aqueous [VOF(OH)2] complex, singlet tetrahedral complex | ωB97M-V/SMD//B3LYP-D4 with no outer waters | intrinsic atomic orbital (IAO) charge of the V atom: 1.56 e | IAO charge q(F) of the ligand atom: -0.51 e | average IAO charge per hydroxide ligand: -0.29 e | IAO charge on the oxo ligand: -0.48 e | intrinsic atomic orbital (IAO) charge of the most positive hydrogen: 0.437 e
[VOF4(OH)]²⁻(aq), singlet state, octahedral geometry | ωB97M-V/SMD//B3LYP-D4 with no outer waters | intrinsic atomic orbital (IAO) charge of the V atom: 1.60 e | mean IAO partial charge on the F ligands: -0.66 e | IAO charge on the oxo ligand: -0.51 e | intrinsic atomic orbital (IAO) charge of the hydroxo ligand: -0.43 e | intrinsic atomic orbital (IAO) charge of the most positive hydrogen: 0.386 e
[VOCl(OH)2(H2O)]⁻(aq), trigonal bipyramidal, doublet | ωB97M-V/SMD//B3LYP-D4 with no outer waters | intrinsic atomic orbital (IAO) charge of the V atom: 1.35 e | IAO charge q(Cl) of the ligand atom: -0.65 e | IAO charge on the oxo ligand: -0.70 e | average IAO charge per hydroxide ligand: -0.58 e | q_IAO(H2O ligand): 0.15 e | intrinsic atomic orbital (IAO) charge of the most positive hydrogen: 0.433 e
aqueous [VF2(H2O)4] complex, quartet state, octahedral geometry | ωB97M-V/SMD//B3LYP-D4 with no outer waters | intrinsic atomic orbital (IAO) charge of the V atom: 1.15 e | mean IAO partial charge on the F ligands: -0.80 e | IAO group charge averaged over the water ligands: 0.11 e | intrinsic atomic orbital (IAO) charge of the most positive hydrogen: 0.428 e | N_α − N_β on V: 2.91